DFT results

[RPA@r2SCAN] orthorhombic Mg2NiO4Zn [Cmmm, #65] (remark: not the ground state): energy relative to the composition-weighted average of Mg3NiO4 and Zn3NiO4 in their Cmmm forms = 2.487 meV/atom